{"compound": "amorphous indium-gallium oxide (1:1 In:Ga)", "system": "H on metal at interstitial H (charge -1)", "method": "HSE06 on r2SCAN geometries", "remark": "such values missed their lab check, which had only other elements; a learned potential made the glass; some sites include a lasting rearrangement of the glass; most sites probably have a lower form", "average absolute value of C_Q(²H) across 32 sites [MHz]": 0.071, "lower end of the range of ²H C_Q magnitudes at 32 sites [MHz]": 0.034, "max. absolute ²H QCC (C_Q, 32 sites) [MHz]": 0.108, "standard deviation (1σ) of the magnitude of the ²H quadrupolar coupling constant C_Q over 32 sites [MHz]": 0.021, "mean magnitude of the nuclear quadrupole coupling constant C_Q of ²H over the 3 sites bonded to 2 Ga [MHz]": 0.073, "mean magnitude of the nuclear quadrupole coupling constant C_Q of ²H over the 4 sites bonded to 1 In [MHz]": 0.057}